DFT results

Compound; Space group; Case; Method; Remark; Result
bare W(110); -; "surface W atom (bonded to 10 W, and to Cl of the adsorbate; level with the adsorbate-free surface's top heavy atom; one of 2 alike) beside the adsorbed product of the step HfCl4 → HfCl3* + Cl*, coverage 0.88 per nm²"; r2SCAN+rVV10; the product may have lower forms; "shortest W–W bond length 2.69 Å; W-W bond length (max) 3.17 Å; bond length between surface W and adsorbate Cl 2.57 Å"
amorphous indium-zinc oxide (1:1 In:Zn); -; "O atom (bonded to 2 In and 2 Zn; 3.20 Å from the defect) at an O vacancy holding one H (charge +1; as H on metal; the missing O was bonded to 4 In; nearest metals In at 2.1 Å, In at 2.1 Å, In at 2.4 Å, In at 2.5 Å and In at 3.6 Å)"; r²SCAN; "not checked against measurements; a learned potential made the glass; without the cell's charged background, about 0.2 eV higher per unit of positive charge; with the core hole its sign may differ"; "O 1s binding energy shift without final-state effects, relative to the O average in the defect-free film 0.29 eV; defect-induced initial-state shift in the O 1s binding energy of the same atom 0.05 eV"
Al in place of Hf paired with a vacancy of O at the 180° domain wall on (010) in polar orthorhombic (Pca21) HfO2; -; with the tetragonal pattern kept and the polar layers in register, charge +1, defect at (0, 0, 0) and (0.25, -0.25, 0.25) of the non-polar parent's cell, 3-fold O site, one defect per 53 Å² of wall, wall moving with oxygen staying in its cation tetrahedron; LDA on r2SCAN+rVV10 geometries; not checked against measurements; pristine-wall migration barrier for the same area of wall 0.191 eV
gas-phase reaction AlH2(CH3) → AlH(CH3) + H; -; -; a collision-limit estimate on r2SCAN-D4//PBE0-D3(BJ) with Lindemann falloff; not checked against measurements; log10 of the upper-bound first-order rate constant (s⁻¹) at 300 °C under 100 Pa of N2 -14.6
C at the coincidence interface of Ru(0001) with bcc Ta(110); -; one solute atom per 0.76 nm², matched at 6:5 surface cells, rotated by 19.5°, Ta strained by 0.2% and -1.8%; RPBE; "the same calculation in r2SCAN missed its lab check; an idealized interface, with no sites tried inside the Ta; the conductor would break within itself first"; solute-induced change in the work of separation per solute atom in the Rice-Wang model, solute on the Ta side after fracture (negative = embrittling) -1.04 eV
reaction MoF5(g) + 5/2 chd(g) → Mo(s) + 5/2 C6H6(g) + 5 HF(g); -; chd: 1,3-cyclohexadiene; optB88-vdW//rev-vdW-DF2; this method missed its lab check, putting depositions too far uphill; "reaction energy without zero-point or thermal corrections 0.47 eV; ΔG at 200 °C with each gas at 1 bar -2.00 eV; ΔG at 300 °C with each gas at 1 bar -2.48 eV; ΔG at 400 °C with each gas at 1 bar -2.97 eV"
B4 zinc monoxide; -; ruthenium replacing zinc, charge +1, spin 5/2, about C3v symmetry, nucleus: Zn with 4 O at 1.95 to 2.01 Å, 3.3 Å from the atom with the most spin, mean of 6 alike; HSE06; the isotropic part lacks core polarization; "⁶⁷Zn principal hyperfine coupling constant (smallest in magnitude) 0.16 MHz; intermediate-magnitude principal value of the ⁶⁷Zn hyperfine tensor -0.23 MHz; ⁶⁷Zn principal hyperfine coupling constant (largest in magnitude) 0.55 MHz"
polar o-phase (Pca21) HfO2 (011) film with 8 layers of metal ions and vacuum on both sides; -; biaxially strained by -1.5%, positive and negative faces capped with OH⁻ and H⁺ respectively, 1 of each per 36 Å² cell, polar axis [001]; PBEsol on r2SCAN+rVV10 geometries; not checked against measurements; "surface formation energy (mean of both faces, relative to the equally strained crystal and free H2O at 0 K) 1.13 J m⁻²; energy relative to the bulk monoclinic (P21/c) phase without strain and free H2O at 0 K 395.5 meV per cation; bulk energy change from the unstrained monoclinic (P21/c) phase to the parent crystal at the slab's strain 78.7 meV per cation"
ruthenium on Al sites in the RuAl(110) / N-terminated TiN(111) coincidence interface; -; substituting on the most open Al site, one antisite atom per 1.64 nm², matched at 13:21 surface cells, rotated by 11.3°, TiN strained by 1.7% and -1.2%; r²SCAN; "not checked against measurements; an idealized interface, with no sites tried inside the TiN"; E_seg relative to a substitutional site in bulk RuAl (negative if bound) 0.08 eV
SiH2Cl(a) → SiH2(a) + Cl(a) on the Cu(111) facet; -; -; rev-vdW-DF2; not checked against measurements; reaction energy relative to isolated adsorbed species, without coadsorbate interactions 0.03 eV
AlSc2; P63/mmc; -; rev-vdW-DF2; -; "highest phonon wavenumber, LO-TO splitting not included 310 cm-1; zero-point energy 0.035 eV/atom; vibrational contribution to the molar entropy at 298 K, per mole of formula units 92.1 J/(mol K)"
Al(C2H5)3Cl* + CoCl* → Al(C2H5)2Cl* + Co(C2H5)Cl* on CoAl(110) (Al/Co termination); -; -; rev-vdW-DF2; "this method missed its lab check; the program warned about an electronic state; the path may rise further; the barrier may be far too high, as the path may not begin at the reactant's lowest pose; only an estimate, as no saddle converged; further bonds break past the saddle"; E_act vs. separately adsorbed reactants 1.36 eV
Ru adatom at a close-packed Ir(100) step; -; -; transition-state theory on r2SCAN+rVV10; "this method missed its lab check on barriers; functionals disagree on its spin"; "terrace diffusion hop rate per path at 25 °C 9.7e-08 s⁻¹; terrace diffusion hop rate per path at 100 °C 0.00081 s⁻¹; terrace diffusion hop rate per path at 250 °C 24 s⁻¹; terrace diffusion hop rate per path at 400 °C 7100 s⁻¹"
gas-phase reaction Hf(CH3)2Cp2 → Hf(CH3)2Cp + Cp; -; -; a collision-limit estimate on r2SCAN-D4//PBE0-D3(BJ) with Lindemann falloff; not checked against measurements; log10 of the upper-bound first-order rate constant (s⁻¹) at 300 °C under 100 Pa of N2 -15.7
Si–N bond cleavage in the silicon nitride cluster model Si(NH2)2(OH)-NHSiH3 by two HF molecules in aqueous solution; -; 3 additional explicit water molecules, 1 M preassociated etchant, associative pathway; ωB97M-V/C-PCM//B3LYP-D4; this method missed its lab check; "Gibbs energy of the third reaction intermediate (adduct) minus the summed Gibbs energies of the individual reactants at 25 °C -97.8 kJ/mol; ΔG for forming the fourth intermediate, an adduct, from the isolated reactants at 25 °C -55.8 kJ/mol; G_rel (TS5, H transfer, 25 °C, zero at separated reactants) -54.8 kJ/mol; relative free energy ΔG of the adduct IM5 at 25 °C (separated reactants taken as zero) -58.8 kJ/mol; Gibbs free energy of TS6 (Si-N bond cleavage) relative to the separated reactants at 25 °C -50.0 kJ/mol; G(product complex) − G(separated reactants) at 25 °C -125.8 kJ/mol"
NH adsorbed on Ru(10-11); -; -; r2SCAN+rVV10//rev-vdW-DF2; the same calculation in rev-vdW-DF2 missed its lab check; E_form using NH3 gas and H2 gas as references -1.03 eV
Ta2O5 glass; -; reaction Ta-O + H2O → Ta-OH + H-O of one molecule with one Ta-O bond, one scissile bond of 2.06 Å selected for a low-lying transition state, with 5 O around the target Ta and 2 Ta around the leaving O, whose other bond is at 139° to it; r2SCAN+rVV10; "barely checked against measurements; a learned potential made the glass; other bonds change too; probably about 0.2 eV too low, to judge by coupled cluster on molecules; the search is unsure in glasses with a metal; includes the molecule's move from another atom, where it may react more easily; the attacked bond doesn't fully break"; Ea (from the molecule's lowest state next to the bond) 0.37 eV
gaseous Ru(CO)3(thf)⁻; -; doublet, anion of: tricarbonyl(tetrahydrofuran)ruthenium; ωB97X-D3(BJ); -; "Hirshfeld partial charge on ruthenium 0.08 e; least positive Hirshfeld partial charge among the CO ligands -0.38 e; most positive Hirshfeld charge on a single CO ligand -0.31 e; Hirshfeld charge on the tetrahydrofuran ligand -0.01 e; Ru Hirshfeld spin population 0.56; minimum Hirshfeld spin population on a single CO ligand 0.12"
the aqueous oxidation of the Si-Ge bond of SiH(GeH3)(SiH3)-GeH3 (a cluster model of SiGe) by peracetic acid; -; 3 further explicit waters, etchant at 1 mol/L, one-step oxidation; LC-ωPBE-D3(BJ)/SMD//B3LYP-D4; this method missed its lab check; "ΔGRC relative to isolated reactants (T = 25 °C) 19.6 kJ/mol; Gibbs energy of the transition state relative to the separated reactants (Si-O forms, Ge-O forms, Si-Ge breaks, O-O breaks and H transfer, 25 °C) 143.9 kJ/mol; G(product complex) − G(separated reactants) at 25 °C -386.9 kJ/mol"
diamond cubic elemental silicon; -; iron interstitial defect, charge 0, spin 1, about Td symmetry, nucleus: Si with 4 Si at 2.34 to 2.38 Å and 1 Fe at 2.40 Å, 2.4 Å from the atom with the most spin, mean of 4 alike; r2SCAN on HSE06 geometries; -; site spin magnetisation (Voronoi-cell integration) 0.038 electrons
Ga2NiLu; Cmcm; relaxed using the r2SCAN functional, a the shortest axis and b the longest; HSE06 + Boltzmann transport with a constant mean free path; the same calculation in r2SCAN missed its lab check; "ordinary Hall effect (OHE) coefficient in a weak a-axis magnetic field at 295 K (negative for electrons) 2.81 ×10⁻¹⁰ m³/C; ordinary RH (B ∥ b, B → 0, 295 K) 6.89 ×10⁻¹⁰ m³/C; weak-field ordinary Hall constant at 295 K for a c-axis field (positive if hole-like) 2.46 ×10⁻¹⁰ m³/C; directionally averaged low-field Hall coefficient R0 at T = 295 K 4.05 ×10⁻¹⁰ m³/C"
third transition state in the aqueous cleavage of the Si-O bond of Si(OH)3-OH by H3PO4; -; "3 further explicit waters, etchant at 1 mol/L, associative path; at this point: Si-O breaks"; B3LYP-D4/C-PCM; -; "internuclear distance of the scissile Si–O bond to the leaving group 2.340 Å; imaginary frequency magnitude 94 cm-1"
stack of HfO2/SiO2 on Si0.75Ge0.25(001) strained to Si; -; interface 1, the upper (001) face of Si0.75Ge0.25 against SiO2; TASK; "one small model of the interface; the alloy is an ordered stand-in; the same calculation in HSE06 missed its lab check"; "valence band offset, E_VBM(Si0.75Ge0.25) − E_VBM(a-SiO2) 3.99 eV; conduction band offset, EC(a-SiO2) − EC(Si0.75Ge0.25) 3.67 eV"
hexagonal indium mononitride; -; cerium replacing indium; r2SCAN with HSE06 band edges + a hydrogenic model with r2SCAN's band mass; "an unsure finite-size correction; less sure for a partly filled d or f shell; this method missed its lab check"; "(+/0) thermodynamic transition level above the valence band edge 0.67 eV; (+/0) thermodynamic transition level below the conduction band edge 0.01 eV"
amorphous indium-gallium oxide (3:1 In:Ga); -; "Ga atom (neighbours O at 1.86, 1.91 and 1.97 Å; H at 1.54 Å; nearest metal In at 3.15 Å; 1.54 Å from the defect) at interstitial H (charge -1; as H on metal; nearest metals Ga at 1.5 Å, Ga at 3.0 Å, In at 3.0 Å, Ga at 3.1 Å and Ga at 3.2 Å)"; LAK ΔSCF on r2SCAN geometries; "not checked against measurements; a learned potential made the glass; usually not the lowest form at this charge; without the cell's charged background, about 0.2 eV higher per unit of positive charge"; core-electron binding energy shift ΔCEBE of Ga 2p from the Ga mean in the defect-free film -0.19 eV
wurtzite gallium mononitride; P63mc; manganese replacing gallium, charge +2, spin 1, about C3v symmetry, nucleus: Ga with 4 N at 1.93 to 2.04 Å, 3.21 Å from the atom with the most spin, mean of 3 alike; DD-PBE0 on HSE06 geometries; -; "nuclear quadrupole coupling constant (NQCC) of gallium-69 29.1 MHz; site spin magnetisation (Voronoi-cell integration) 0.008 electrons"
ruthenium monosilicide (RuSi); Pm-3m; fluorine interstitial defect, ground-state configuration, F in 1-fold Si coordination, matrix Si forced out of lattice positions; r²SCAN; -; "q_Bader(F) -0.96 e; F Bader volume 7.9 Å³"
Ni(CO)4* dissociation to Ni(CO)3* + CO* on Ni-precovered NiAl(110) (Al/Ni termination, 22.4 Ni adatoms nm⁻²); -; simulation cell of 0.94 nm² in the surface plane; r2SCAN+rVV10//rev-vdW-DF2; "the same calculation in rev-vdW-DF2 missed its lab check on clean surfaces' barriers; may include the slab's own magnetism"; TS energy vs. gas-phase reactant -2.96 eV
HfZrO4; Pc; vacancy of O next to a vacancy of O, polar orthorhombic phase, Hf and Zr in alternate (001) planes, charge -1, spin 1/2, on the O site with 2 Hf and 2 Zr at a mean 2.19 Å and the O site with 2 Hf and 2 Zr at a mean 2.19 Å, about C1 symmetry, nucleus: Zr with 6 O at 2.09 to 2.33 Å, 3.44 Å from the atom with the most spin; HSE06; "hardly checked against measurements for such a metal; this charge is never the stable one; much of the isotropic part may be the PAW potential's error; the isotropic part is numerically unsure by about 3 MHz; the orbital term is left out, and may be large; the isotropic part lacks core polarization"; ⁹¹Zr isotropic hyperfine coupling constant 12.8 MHz
gas-phase reaction Ru(C2H5)Cp(CO)2 + Si(OH)(NH2)3 → Ru(OSi(NH2)3)(C2H5)(CO)2 + CpH; -; "second reactant: a molecular model of a silanol on nitride; surface modeled: silicon nitride"; PW6B95-D3(BJ)//ωB97X-D3(BJ); "not checked against measurements; the saddle lies below the separated products; another of the model's groups binds in the highest saddle, which may lie too low; part of the path wasn't followed, so the barrier may be higher"; activation enthalpy ΔH‡ at 298 K for the singlet pathway from isolated reactants 76.2 kJ/mol
corundum (aluminium oxide); -; erbium replacing aluminum, neutral, defect concentration 1 × 10²⁰ cm⁻³; PBEsol (partly with r2SCAN force constants) + T-matrix and Boltzmann transport; the same calculation in r2SCAN missed its lab check; "average phonon-defect scattering rate at 2 THz due to force-constant changes only 0.57 ns⁻¹; average phonon-defect scattering rate at 3 THz due to force-constant changes only 3.6 ns⁻¹; average phonon-defect scattering rate at 4 THz due to force-constant changes only 17 ns⁻¹; average phonon-defect scattering rate at 6 THz due to force-constant changes only 140 ns⁻¹; average phonon-defect scattering rate at 8 THz due to force-constant changes only 120 ns⁻¹; average phonon-defect scattering rate at 12 THz due to force-constant changes only 130 ns⁻¹"
Cu4O3; Fddd; -; rev-vdW-DF2; "not checked against measurements; open d shells are described poorly without a U"; "ΔGf(200 °C) from Cu(s) and O2(g, 1 bar), harmonic approximation -0.396 eV/atom; ΔGf(300 °C) from Cu(s) and O2(g, 1 bar), harmonic approximation -0.360 eV/atom; ΔGf(400 °C) from Cu(s) and O2(g, 1 bar), harmonic approximation -0.323 eV/atom"